Computed values

gas-phase protolysis Sc(N(CH3)2)3 + HCl → Sc(N(CH3)2)2Cl + HN(CH3)2 by ωB97X-D3(BJ) → length of the reacting Sc–N bond in the first reactant 2.00 Å, Mayer bond order of the reacting Sc-N bond in the first reactant 0.88, Hirshfeld charge of Sc in the first reactant 0.68 e, length of the reacting H–Cl bond in the second reactant 1.28 Å, Mayer bond order of the second reactant's reacting hydrogen–chlorine bond 0.99
intermediate formed during Sc–N scission of the ScN model cluster Sc(OH)₂(H₂O)-NHSc(OH)₂(H₂O) by aqueous HCl, 3 further explicit waters, etchant at 1 mol/L, its parts already together, a path on which the metal first binds the new group; at this point: with the bond whole and a new group other than water on the metal by B3LYP-D4/C-PCM → Sc–N(leaving group) distance 2.182 Å, length of the new Sc-Cl bond 2.472 Å, angle θ between the newly formed bond and the bond to the leaving group (LG) 98 °